Calculated properties

| crystal | space group | case | theory | remark | result |
|---|---|---|---|---|---|
| intermetallic Nb2Cr3Al | R-3m | substitutional In on the Al site, site fraction 1/4 | DFT-r2SCAN | - | substitutional energy 1.82 eV |
| titanium silicide (TiSi2) | P3212 | substitutional Zr on the Ti site, site fraction 1/9 | DFT-HSE06 | doubtful: it includes the strain energy of another functional's geometry | substitutional energy 0.34 eV |
| Au2SiTe4 | I-42m | - | DFT-PBEsol | - | volume 28.7 Å³ per atom |
| InBiSe2 | R3m | (11-20) surface, 4.2 Å film | DFT-PBEsol | - | surface energy 0.28 J/m2 |
| manganese nickel nitride (MnNiN2) | I-42d | (110) facet, film thickness 9.0 Å | rev-vdW-DF2 | - | average DOS within approximately ±0.2 eV of the Fermi level 0.677 states/eV per atom |
| intermetallic La2Ir2Pt4Zn | C2/m | - | DFT-HSE06 | doubtful: it includes the strain energy of another functional's geometry | E_mix (ref. La2Pt6Zn and La2Ir6Zn, both P-3m1) 76.51 meV/atom |
| beta′-Mg9Si5 | - | substitutional Co on the Mg site (4-fold site), site fraction 1/18 | TM | doubtful: it includes the strain energy of another functional's geometry | substitutional energy 0.76 eV |
| intermetallic Ir3Co(100) | Imm2 | film thickness 5.4 Å | PBEsol+DMFT | - | maximum PM-phase persistent d-shell moment 1.257 Bohr magnetons; max. d-shell μ_inst 1.785 Bohr magnetons; mass enhancement factor 1.688 |
| Pb2S3Sn2Te(100) | P-1 | film thickness 20.7 Å | DFT-r2SCAN | - | geometric slab thickness excluding atomic radii 20.56 Å; minimum nearest-neighbour distance 2.660 Å |
| titanium tungsten aluminum carbide (Ti3W3Al2C4) | P3m1 | - | DFT-r2SCAN | - | average DOS within approximately ±0.4 eV of the Fermi level 0.443 states/eV per atom |
| molybdenum chromium nitride (Mo7CrN8) | P3m1 | substitutional F on the N site (site 4 of 4), 4.17% F substitution | DFT-HSE06 | - | average DOS within approximately ±0.4 eV of the Fermi level 0.250 states/eV per atom |
| palladium gold antimonide (PdAuSb2) | P-3m1 | - | MACE-MPA-0 (machine-learned potential) | - | volume 22.8 Å³ per atom |
| LaSm3N4 | Pm-3m | - | DFT-r2SCAN | - | net magnetization 1.88 μB per atom |
| magnesium mercury zinc selenide (MgHg2ZnSe4) | I-42m | - | DFT-r2SCAN | - | bulk elastic modulus 53 GPa |
| NbWS3Se | P21/m | - | PBEsol+DMFT | - | maximum PM-phase persistent d-shell moment 0.130 Bohr magnetons; max. d-shell μ_inst 1.686 Bohr magnetons; mass enhancement factor 1.057 |
| cadmium zinc sulfide (Cd3Zn2S5) | C2 | (100) facet, film thickness 8.9 Å | DFT-HSE06 | - | VBM depth below vacuum 6.67 eV |
| zirconium tin selenide (ZrSn3Se8) | P2/m | ultrathin sheet, number of layers: 2 | HSE06+D3 | - | VBM depth below vacuum 6.44 eV |
| intermetallic Mo7Cr | R-3m | substitutional W on the Cr site, site fraction 1/4 | rMS-RPBEl | - | average DOS within approximately ±0.4 eV of the Fermi level 0.678 states/eV per atom |
| BrCl5KNa2Y | P1 | - | vdW-DF-C09 | doubtful | hole effective mass (harmonic mean over directions) 3.958 m_e |
| CdHgS2 | R-3m | Au substituting for Hg, 1 in 7 | M05 | doubtful | M_tot per cell 0.250 Bohr magnetons; largest on-site spin moment 0.028 Bohr magnetons |
| BaCu2O2 | I41/amd | Hf substituting for Cu, 1 in 12 | DFT-r2SCAN | - | cell length c 9.850 Å; ⟨d_NN⟩ (dopant site, 2-fold coordination) 2.005 Å; change in cell volume per atom 3.977 % |
| Se4TeV | - | ultrathin sheet | DFT-PBEsol | - | VBM depth below vacuum 5.00 eV |
| intermetallic Mg2Ga | P-62m | substitutional Pb on the Mg site (13-fold site), site fraction 1/18 | TM | doubtful | average DOS within approximately ±0.4 eV of the Fermi level 0.348 states/eV per atom |
| KAg2PSe4 | I-42m | (100) surface, 13.7 Å film | DFT (LDA) | - | electron affinity 4.15 eV |